## bare cubic TaN(100), distorted, surface Ta atom (bonded to 5 N, and to O of the adsorbate; 0.5 Å below the adsorbate-free surface's top heavy atom) beside reacted acetic acid (split into C2H3O (on Ta) and OH (on Ta)), coverage 0.65 per nm²
r2SCAN ΔSCF on r2SCAN+rVV10 geometries results
remark: its lab check passed, but had no case like this; the thin slab distorts; the surface is metastable, as it has a lower form; the slab is probably too thin, so it may be 0.4 eV off; other products may be lower
core-level Ta 4f7/2 binding-energy shift (relative to the substrate's own line): 0.42 eV
initial-state part of the Ta 4f7/2 shift (relative to the substrate's own line): 0.31 eV
final-state (screening) part of the Ta 4f7/2 shift (relative to the substrate's own line): 0.11 eV

## amorphous SiO2 surface at a coverage of 4.1 OH per nm², Ta atom (in C10H31N5Ta; bonded to 5 N, and to O of the surface) of reacted Ta(NMe2)5 (turned into C10H31N5Ta (with H from the slab, on O)), adsorbed at an areal density of 0.69/nm²
PBEsol ΔSCF on r2SCAN+rVV10 geometries results
remark: not checked against measurements; one small patch, and a learned potential made the glass; the surface is metastable, as it has a lower form; other products may be lower; less sure for a transition metal in a compound
core-level Ta 4f7/2 binding-energy shift (relative to Ta bonded to 5 N in gaseous Ta(NMe2)5): 0.52 eV